When Ca:ZrO₂ in the antipolar Pbca phase, 6.25 cation% Ca, with compensating V_O on 3.12% of O sites (clamped to the polar phase's (111) plane at -2% biaxial strain, in its own lowest orientation, one quasi-random Zr30Ca2O62 cell) is calculated with r2SCAN+rVV10, the cell volume normalized per cation site is 33.48 Å³ and the mean in-plane stress (tensile positive) is -6.2 GPa.
We ran r2SCAN on HSE06 geometries on Al on La's site next to Y on La's site in hexagonal La2O3 (space group P-3m1) (charge -1, spin 1/2, about Cs symmetry, nucleus: La with 7 O at 2.36 to 2.72 Å, 6.96 Å from the atom with the most spin) (remark: the isotropic part lacks core polarization) and found that its ¹³⁹La isotropic hyperfine coupling constant is 11.2 MHz and its ¹³⁹La dipolar hyperfine term A_dip (A∥ = A_iso + 2A_dip) is -0.33 MHz.
When H atom transfer from adsorbed CH₃CHCH₂ to the Al-terminated NiAl(100) surface, leaving CH₂CHCH₂* is calculated with rev-vdW-DF2 (remark: this method missed its lab check), the energy barrier for the surface reaction from the adsorbed initial state is 0.93 eV and the E_a,app (from the gas-phase reactant) is -0.77 eV.
When one HF molecule in amorphous SiOₓ with x = 1.5 (modelled as Si44O66) is calculated with rev-vdW-DF2 on r2SCAN+rVV10 geometries (remark: not checked against measurements; the glass is a bond-switching model; in some cells a lower path may be missing), the median activation energy of permeability for 5 model cells (peak of the lowest-barrier path across the glass, gas-phase reference) is 0.21 eV and the migration barrier from the lowest-energy site to the highest saddle point on the most favorable path through the glass, median across 5 simulation cells is 0.70 eV.